Rb$_2$MnHgF$_6$ in Fm$\bar{3}$m, #225 / DFT-PBEsol / crystal density 5.361 g/cm3 / mean distance to the closest neighbouring atom 2.263 Å / lattice parameter along the a axis 8.749 Å / mean bond length between the Mn site and its 6 nearest neighbours 2.010 Å
Pb$_2$Sc$_2$Se$_5$ in P3m1, #156, P3m1 order with 29% unlike pairs / rev-vdW-DF2 / crystal density 6.332 g/cm3 / mean distance to the closest neighbouring atom 2.764 Å / lattice parameter along the a axis 3.954 Å / unit-cell parameter c 34.83 Å